Calculations on Cs2TeBr4Cl2 (I4/mmm) with r2SCAN+rVV10 yield a Cs-site V_zz of -0.74 ×10²¹ V/m², a Cs-site field-gradient asymmetry parameter of 0.00, an absolute value of the nuclear quadrupole coupling constant of cesium of 0.061 MHz, a highest nuclear quadrupole resonance frequency of cesium of 0.013 MHz, a Te-site V_zz of 9.36 ×10²¹ V/m² and a Te-site field-gradient asymmetry parameter of 0.00. With r2SCAN meta-GGA, we obtain for ScTi2Nb (No. 123) an avg. Bader vol. (Sc) of 14.7 Å^3, an avg. Bader vol. (Ti) of 18.6 Å^3 and an avg. Bader vol. (Nb) of 25.8 Å^3. Calculations on Au5Zn2Al (No. 55) with r2SCAN meta-GGA yield an optical reflectivity R at 450 nm of 70 %, an optical reflectivity R at 550 nm of 73 %, an optical reflectivity R at 633 nm of 74 % and an optical reflectivity R at 650 nm of 74 %. Calculations on Tl3YSc2Te6 (No. 12) with r2SCAN+rVV10 yield a mean atoms-in-molecules (AIM) charge on Tl of 0.49 e, a mean atoms-in-molecules (AIM) charge on Y of 1.84 e, a mean atoms-in-molecules (AIM) charge on Sc of 1.70 e and a mean atoms-in-molecules (AIM) charge on Te of -1.12 e. Calculations on Ce3Be2Si4 (No. 12) with r2SCAN meta-GGA yield a formation energy of -0.69 eV atom⁻¹. Calculations on C14 Laves phase TiCr2 with r2SCAN meta-GGA yield a bare intraband plasma frequency ħω_p of 3.66 eV, a smallest principal Drude plasma energy ħω_p of 3.46 eV, a lowest plasmon excitation energy of 10.12 eV, a −Re(ε)/Im(ε) at a wavelength of 633 nm of 0.00, a fraction of incident sunlight absorbed by an opaque specimen of 36 % and a visible transmittance T_vis at a film thickness of 10 nm of 13 %. Calculations on K3UI2Br6 (No. 12) with r2SCAN+U yield a mean atoms-in-molecules (AIM) charge on K of 0.86 e, a mean atoms-in-molecules (AIM) charge on U of 2.30 e, a mean atoms-in-molecules (AIM) charge on I of -0.78 e and a mean atoms-in-molecules (AIM) charge on Br of -0.55 e. Calculations on TiCoCuGa (No. 216) with r2SCAN meta-GGA yield a shortest Co–Ga bond length of 2.56 angstrom, a shortest Cu–Ga bond length of 2.56 angstrom and a shortest Ti–Co bond length of 2.56 angstrom. Calculations on Sr2In2Ga (No. 12) with r2SCAN meta-GGA yield a real part of the relative permittivity at 633 nm of 2.3 and an ε″(633 nm) of 25. Calculations on TaMo3 (No. 71) with r2SCAN meta-GGA yield a 400–700 nm absorption cross section per volume of a sphere in water in the small-particle limit of 9.8 μm²/μm³ and a 700–1350 nm absorption cross section per volume of a sphere in water in the small-particle limit of 4.0 μm²/μm³. Calculations on La2RhIn3 (Pmm2) with r2SCAN meta-GGA yield a ρλ product along the least favorable axis of 37.1 ×10⁻¹⁶ Ω m². Calculations on Co(C10H8N2)(C2O4) (No. 5) with r2SCAN+rVV10 yield a bulk-to-shear modulus ratio of 2.85, a P-wave velocity V_P of 4.99 km s⁻¹, a transverse sound velocity of 2.44 km s⁻¹, an average elastic wave velocity v_m of 2.74 km s⁻¹, a θ_Debye of 355 K and a κ_min of 1.0 W/m-K.